crystal	system	method	remark	result
the reaction Al(Me-amd)(C2H5)2* → Al(C2H5)2* + Me-amd* on Al-terminated RuAl(100)	Me-amd: N,N'-dimethylacetamidinate	RPBE//rev-vdW-DF2	this method puts whole depositions too far uphill	reaction energy (each species adsorbed separately) -0.42 eV
the reaction Ni(CH3CH(CH2)CH3)Cl* → NiCl* + CH3CH(CH2)CH3* on Al/Ni-terminated NiAl(110)	-	rev-vdW-DF2	this method puts whole depositions too far uphill	reaction energy (each species adsorbed separately) 0.48 eV
C2H5* → CH3* + CH2* on W(110)	-	optB88-vdW//rev-vdW-DF2	not checked against measurements	reaction energy (each species adsorbed separately) -0.55 eV
clean (111) facet of Cu	reaction Ru(EtCp)(NC4H4) → C11H12NRu* + H* (by C-H scission; Ru(EtCp)(NC4H4) = (ethylcyclopentadienyl)(pyrrolyl)ruthenium), lateral cell area: 0.88 nm²	optB88-vdW//r²SCAN+rVV10	not checked against measurements	reaction energy (from the separated reactants to the adsorbed products, with the surface annealed) -0.88 eV
dissociation of adsorbed CH3N into adsorbed CH3 and N on Rh(111)	-	RPBE//rev-vdW-DF2	not checked against measurements	reaction energy (each species adsorbed separately) 0.57 eV
SiClI2* → SiI2* + Cl* on Ru/Si-terminated RuSi(110) with the CsCl structure	-	optB88-vdW//rev-vdW-DF2	not checked against measurements	reaction energy (each species adsorbed separately) 0.86 eV
amorphous Al2O3 surface with an OH density of 7.2 nm⁻²	reaction O-H* + MoO2Cl2 → O-MoO2Cl* + HCl at a full inhibitor layer of butylamine (bound by BuNH2 + OH* → C4H10N* + H2O; 3.6 per nm²), less one molecule per cell,, lateral cell area: 1.11 nm²	rev-vdW-DF2//r²SCAN+rVV10	not checked against measurements; one patch of a glass that a learned potential made; the separated products may be too high; the slab has a lower form	reaction energy (from the separated reactants to the separated products) -0.31 eV
the reaction CH2CHCH2* → CH2CHCH* + H* on Si-terminated PtSi(011) (axes b < a < c)	-	optB88-vdW//rev-vdW-DF2	not checked against measurements	reaction energy (each species adsorbed separately) -0.44 eV
the reaction Mo(CO)3* → Mo(CO)2* + CO* on Mo(111)	-	r²SCAN+rVV10//rev-vdW-DF2	this method puts whole depositions too far uphill	reaction energy (each species adsorbed separately) -0.17 eV
the reaction CCCC* → CCC* + C* on Ni/Si-terminated NiSi(111)	-	r²SCAN+rVV10//rev-vdW-DF2	not checked against measurements; the surface itself rearranges	reaction energy (each species adsorbed separately) -0.32 eV
surface reaction CH2C(CH2)CHO* + O* ⟶ CH2C(CH2)CO* + OH* on the Ru(0001) slab	-	rev-vdW-DF2	not checked against measurements	reaction energy (each species adsorbed separately) 0.55 eV
clean TiN(100)	reaction RuO4 → RuO3* + O* at a full inhibitor layer of 1,3-dimethylimidazol-2-ylidene (bound by IMe → C5H7N2* + ½ H2; 3.4 per nm²), less one molecule per cell,, lateral cell area: 1.78 nm²	rev-vdW-DF2//r²SCAN+rVV10	not checked against measurements; its electronic state is in doubt; other bonds change too	reaction energy (from the separated reactants to the adsorbed products) -7.46 eV